Ti2VTa2C5 (R-3m), (0001) plane strained biaxially by +1.5% | DFT (PBEsol) | DOS within ~0.2 eV of E_F: 0.367 states/eV per atom
Bi2RuFeO6 (C2/m), at 3 GPa | r2SCAN meta-GGA | DOS within ~0.2 eV of E_F: 0.306 states/eV per atom | spin polarisation of the electronic states near the Fermi level: -85.65 % | maximum spin magnetic moment on a single atom: 3.994 Bohr magnetons